| formula | case | theory | remark | result |
|---|---|---|---|---|
| production of NiPr<sub>2</sub>⁻ plus TaF<sub>4</sub> by dissociative attachment of a free electron to vapor-phase TaF<sub>4</sub>(NiPr<sub>2</sub>) | - | ωB97M-V//ωB97X-D3(BJ) | not checked against measurements | 0 K thermochemical threshold energy 3.04 eV |
| reaction ScCp3* → ScCp2* + (Cp)* on Al/Sc-terminated Al3Sc(111) precovered with 6.9 CH3 per nm² | slab area 2.03 × 10⁻¹⁴ cm² per cell | harmonic transition-state theory on RPBE//rev-vdW-DF2 | the surface itself rearranges; the layer rearranges into a higher form than its reference, and a lower one may exist; only an estimate, as no saddle converged; may be too fast, as any rise to the separated fragments isn't counted; the reactant is unbound in this method, so this means little | base-10 logarithm of the forward reaction rate constant in s⁻¹ at 200 °C -3.6; base-10 logarithm of the forward reaction rate constant in s⁻¹ at 300 °C -1.0; base-10 logarithm of the forward reaction rate constant in s⁻¹ at 400 °C 0.9 |